- NbK$_{2}$FrO$_{4}$ [I-42m], shear strain of +1.5% between the [110] and [001] directions: B3PW91 calculated band gap 5.50 eV
- AuGdOS [Cmme]: PBEsol calculated band gap 0.43 eV
- rhombohedral elemental sulfur [R-3], at 1.5 gigapascals: HSE06+D3 calculated band gap 3.16 eV; vs expt.: S (orthorhombic, Fddd) at ambient pressure: band gap 2.6 eV
- Sn$_{2}$MgO$_{3}$ [P3m1]: HSE06 calculated band gap 2.00 eV
- NaBrF [I4/mmm], on the lattice of NaClF: HSE06 calculated band gap 1.87 eV
- Sb$_{3}$S$_{3}$O$_{2}$ [I4/mmm], -4.5% (001) biaxial strain, out-of-plane dimension fixed: rev-vdW-DF2 calculated band gap 0.00 eV
- Co$_{2}$RhSc$_{3}$ [I4/mmm], at 3 gigapascals: PBEsol+DMFT calculated band gap 0.00 eV
- GeS (germanium(II) sulfide) [P2$_{1}$/m]: MS2 calculated band gap 0.17 eV; vs expt.: GeS (Pnma): band gap 1.7 eV (approximate value)
- CoTa [Pmma], at the lattice parameters of TaIr: PBEsol+DMFT calculated band gap 0.00 eV
- Zn$_{2}$CdO$_{3}$ [I-4m2]: GW (G0W0@PBE) calculated band gap 0.90 eV
- CS$_{2}$ (carbon bisulfide) [Pbcn]: rev-vdW-DF2 calculated band gap 2.65 eV
- Ge$_{7}$Si$_{4}$C$_{3}$ [R3m], biaxially strained by +2.4% in the (0001) plane: v2-sregTM calculated band gap 0.00 eV
- CdMgGe [F-43m], [111] axis strained by +2.25%, remaining dimensions unchanged: LDA calculated band gap 0.00 eV
- ordered Ga$_{0.75}$Al$_{0.25}$P$_{0.25}$As$_{0.75}$ [P3m1], biaxially strained by +2% in the (10-10) plane: GW (G0W0@PBEsol) calculated band gap 1.39 eV
- SiSTe [P2/m]: r²SCAN calculated band gap 0.00 eV
- SnAl$_{2}$Se [I-42d]: HSE06 calculated band gap 1.59 eV
- MnRhCoSi [F-43m], -1% biaxial strain in the (001) plane: TM calculated band gap 0.00 eV
- LiAgPb2Cl6 [R3]: DD-r2SCANH calculated band gap 5.55 eV
- Ga5 Rh1 U1 [P4/mmm]: HSE06 calculated band gap 0.00 eV
- Ga$_{3}$Nb$_{2}$ [P-1]: PBEsol (remark: doubtful: it relaxed to a cell whose proportions differ from the given one's by over 8%) calculated band gap 0.00 eV
- Mg4ZnGa [P4/mmm], +3% uniaxial strain along [100]: HSE06 calculated band gap 0.00 eV
- SnZnAg$_{2}$STe$_{3}$ [Cm]: PBEsol+D3(BJ) calculated band gap 0.00 eV
- ordered Mg$_{0.4}$Cd$_{0.6}$S$_{0.8}$Te$_{0.2}$ [R3m]: HSE06 calculated band gap 1.26 eV
- SrO$_{2}$ (strontium dioxide) [C2/c]: HSE06 calculated band gap 5.06 eV
- ordered K$_{0.2}$Na$_{0.8}$Cl [Immm]: r2SCANh calculated band gap 6.40 eV
- Sn$_{3}$Fe$_{3}$Co$_{2}$ [Pmmm]: PBEsol+DMFT calculated band gap 0.00 eV
- PtCs$_{2}$TeO$_{6}$ [P-3m1]: HSE06 calculated band gap 4.67 eV
- Ga$_{2}$PdPtTi$_{2}$ [P-6m2]: OFR2 calculated band gap 0.00 eV
- R-Nb2O5 [C2/m], +2% biaxial strain in the (010) plane: r²SCAN calculated band gap 2.89 eV; vs expt.: unstrained Nb2O5 (U3O8 type): band gap 3.3 eV
- Ca2AlBiO6 [Fm-3m]: SOGGA calculated band gap 0.71 eV
- β-beryllium monoxide, [100] axis strained by -3%, remaining dimensions unchanged: PBEsol calculated band gap 7.34 eV; vs expt.: unstrained BeO (P63mc): band gap 10.6 eV
- In$_{2}$CuAg$_{2}$Pt [P3m1]: HSE06 calculated band gap 0.00 eV